Simulation summary

formula & symmetry & theory & ordinary-ray index of refraction at a wavelength of 589 nm & n (E ∥ c, λ = 589 nm) \\
\hline
KNaAl$_2$Br$_8$ & R$\bar{3}$, No. 148 & r²SCAN+rVV10 shifted to the HSE06 gap & 1.78 & 1.77 \\